Relaxed structures from a DFT study of the aqueous cleavage of the Al-N bond of Al(NH2)2(NH3)-NHAl(NH2)2(NH3) (a cluster model of AlN) by water; 3 further explicit waters, hydrolysis

They can include metastable forms and fragments. Learned potentials proposed many of the starting structures.

The reactants' complex (2 Al, 23 H, 7 N and 4 O atoms, singlet), relaxed in B3LYP-D4 in a continuum of water:
36
pbc="F F F"
N -0.032 0.739 2.842
Al 1.106 -0.506 1.606
N -0.027 -1.911 2.011
N 2.169 -1.698 0.295
N 0.705 0.727 0.165
Al -1.078 0.805 -0.842
N -0.005 0.37 -2.576
N -1.365 -1.209 -0.593
N -0.644 2.833 -1.295
O -2.603 0.973 -1.907
O 2.641 -0.163 2.481
O -1.908 1.25 0.763
O 0.803 -2.319 -2.13
H 0.422 1.622 3.09
H -0.331 0.311 3.721
H 0.202 -2.882 1.802
H -0.662 -1.902 2.807
H 2.464 -2.568 0.747
H 3.033 -1.235 0.002
H 1.67 -1.971 -0.586
H 0.807 1.668 0.556
H 0.791 0.986 -2.757
H -0.608 0.434 -3.399
H -1.105 -1.511 0.365
H -2.339 -1.473 -0.749
H -1.077 3.449 -0.603
H 0.347 3.087 -1.326
H -1.041 3.096 -2.2
H 1.457 0.676 -0.526
H -3.416 0.727 -1.447
H -0.78 -1.778 -1.227
H 2.57 0.4 3.263
H -2.82 1.55 0.664
H 1.167 -2.95 -2.767
H 0.368 -0.607 -2.547
H -0.879 0.981 2.294

The products' complex (2 Al, 23 H, 7 N and 4 O atoms, singlet), relaxed in B3LYP-D4 in a continuum of water:
36
pbc="F F F"
N 0.787 -2.362 -3.092
Al 1.417 -0.638 -2.025
N 2.735 -0.372 -3.298
N 2.068 1.035 -0.962
N 1.581 -1.68 -0.478
Al -1.118 1.021 1.523
N -1.068 -0.907 0.771
N -3.213 0.75 1.681
N -1.109 0.088 3.451
O 0.743 1.061 1.599
O -0.213 0.066 -2.313
O -1.413 2.678 2.319
O -1.307 1.575 -0.253
H 0.009 -2.83 -2.622
H 0.456 -2.13 -4.032
H 2.897 -0.946 -4.123
H 3.409 0.392 -3.296
H 3.074 1.008 -0.782
H 1.891 1.905 -1.469
H 1.599 1.117 -0.037
H 1.632 -2.697 -0.536
H -1.732 -1.006 0
H -0.138 -1.173 0.374
H -3.669 1.108 0.839
H -3.594 1.286 2.465
H -0.276 -0.493 3.567
H -1.057 0.81 4.174
H -1.909 -0.503 3.695
H 2.211 -1.393 0.271
H 1.087 1.69 2.247
H -3.542 -0.212 1.801
H -0.565 0.651 -1.603
H -0.649 3.266 2.25
H -1.235 2.534 -0.342
H -1.311 -1.636 1.445
H 1.523 -3.064 -3.209

The reactants' complex (2 Al, 23 H, 7 N and 4 O atoms, singlet), relaxed in B3LYP-D4 in a continuum of water:
36
pbc="F F F"
N 0.577 0.568 2.258
Al 1.588 -0.72 0.96
N -0.103 -1.903 1.024
N 2.199 -1.734 2.726
N 0.845 0.378 -0.537
Al -1.082 0.867 -0.942
N -0.425 1.282 -2.963
N -1.471 -0.991 -1.369
N -3.068 1.379 -1.712
O -0.76 2.71 -0.692
O 3.18 0.247 1.153
O -1.842 0.785 0.782
O 2.306 -2.074 -0.12
H 1.05 1.471 2.316
H 0.437 0.254 3.221
H -0.686 -1.68 0.173
H 0.135 -2.895 0.981
H 2.816 -2.513 2.487
H 1.444 -2.126 3.294
H 2.737 -1.119 3.342
H 1.351 1.267 -0.537
H -1.112 1.783 -3.531
H -0.188 0.434 -3.482
H -0.708 -1.786 1.839
H -2.437 -1.229 -1.604
H -3.784 0.865 -1.195
H -3.282 2.372 -1.59
H -3.222 1.166 -2.7
H 1.197 -0.097 -1.372
H -1.204 3.024 0.106
H -0.905 -1.412 -2.109
H 3.406 0.758 0.365
H -2.25 -0.076 0.939
H 3.206 -1.856 -0.393
H 0.415 1.866 -2.958
H -0.362 0.735 1.84

A reactant or product on its own (1 Al, 8 H, 3 N and 1 O atoms, singlet), relaxed in B3LYP-D4 in a continuum of water:
13
pbc="F F F"
N 1.861 -0.649 -0.075
Al 0.208 0.027 -0.364
N -0.99 -1.212 -0.938
N -0.65 0.615 1.334
O 0.432 1.559 -1.222
H 2.048 -1.58 0.29
H 2.713 -0.094 -0.027
H -0.81 -1.829 -1.728
H -1.998 -1.101 -0.841
H -1.598 0.981 1.191
H -0.121 1.359 1.8
H -0.736 -0.15 2.011
H -0.359 2.073 -1.432
